DFT results

| compound | system | theory | remark | α_iso (static, electronic) [Å3] |
|---|---|---|---|---|
| gaseous TiFCl3 | name: trichlorofluorotitanium | ωB97M-V without VV10//ωB97X-D3(BJ) | not checked against measurements | 11.6 |
| gaseous HfF2(NH2) | name: amidodifluorohafnium | ωB97M-V without VV10//ωB97X-D3(BJ) | not checked against measurements | 8.63 |
| gaseous SiCl2(SMe2) | name: dichloro(dimethyl sulfide)silicon | ωB97M-V without VV10//ωB97X-D3(BJ) | not checked against measurements | 16.2 |
| gaseous Co(NO) | name: nitrosylcobalt | ωB97M-V without VV10//ωB97X-D3(BJ) | not checked against measurements; a ground state's spin is unsure; spin-contaminated; lacks the spin-orbit correction | 10.4 |
| gaseous Al2Me6 | name: trimethylaluminium dimer | ωB97M-V without VV10//ωB97X-D3(BJ) | not checked against measurements | 19.0 |
| gaseous Ru(O2CH)3 | name: tris(formato)ruthenium | ωB97M-V without VV10//ωB97X-D3(BJ) | not checked against measurements | 12.8 |
| gaseous WOCl4(NHMe2) | name: tetrachloro(dimethylamine)oxotungsten | ωB97M-V without VV10//ωB97X-D3(BJ) | not checked against measurements | 20.8 |
| gaseous GaHCl | name: chlorohydridogallium | ωB97M-V without VV10//ωB97X-D3(BJ) | not checked against measurements | 7.33 |
| gaseous MgFCl | name: chlorofluoromagnesium | ωB97M-V without VV10//ωB97X-D3(BJ) | not checked against measurements | 4.98 |
| gaseous ZnMe(NSi2H6) | name: (disilylamido)(methyl)zinc | ωB97M-V without VV10//ωB97X-D3(BJ) | not checked against measurements | 14.5 |
| gaseous MoO2ClI | name: chloroiododioxomolybdenum | ωB97M-V without VV10//ωB97X-D3(BJ) | not checked against measurements | 13.8 |
| gaseous Ru(O2CH)2 | name: bis(formato)ruthenium | ωB97M-V without VV10//ωB97X-D3(BJ) | not checked against measurements | 9.80 |
| gaseous Bi(OtBu) | name: (tert-butoxo)bismuth | ωB97M-V without VV10//ωB97X-D3(BJ) | not checked against measurements | 15.4 |
| gaseous Mo(EtCp)(CO) | name: carbonyl(ethylcyclopentadienyl)molybdenum | ωB97M-V without VV10//ωB97X-D3(BJ) | not checked against measurements | 19.9 |
| gaseous BeF | name: beryllium monofluoride | ωB97M-V without VV10//ωB97X-D3(BJ) | not checked against measurements | 4.19 |
| gaseous AlH(AsH3) | name: (arsine)hydridoaluminium | ωB97M-V without VV10//ωB97X-D3(BJ) | not checked against measurements | 12.9 |
| gaseous Ga(NEtMe)3 | name: tris(ethylmethylamido)gallium | ωB97M-V without VV10//ωB97X-D3(BJ) | not checked against measurements | 25.1 |
| gaseous CHI2 | name: diiodomethyl radical | ωB97M-V without VV10//ωB97X-D3(BJ) | not checked against measurements | 12.3 |
| gaseous LuMe2 | name: dimethyllutetium | ωB97M-V without VV10//ωB97X-D3(BJ) | not checked against measurements | 17.5 |
| gaseous SnF2 | name: tin difluoride | ωB97M-V without VV10//ωB97X-D3(BJ) | not checked against measurements | 5.59 |
| gaseous BH3(py) | name: trihydrido(pyridine)boron | ωB97M-V without VV10//ωB97X-D3(BJ) | not checked against measurements | 12.5 |
| gaseous Re(NMe2) | name: (dimethylamido)rhenium | ωB97M-V without VV10//ωB97X-D3(BJ) | not checked against measurements | 14.9 |
| gaseous Zn(CH2Ph)Cl | name: (benzyl)chlorozinc | ωB97M-V without VV10//ωB97X-D3(BJ) | not checked against measurements | 18.2 |
| gaseous CrOCl4 | name: tetrachlorooxochromium | ωB97M-V without VV10//ωB97X-D3(BJ) | not checked against measurements; spin-contaminated | 15.2 |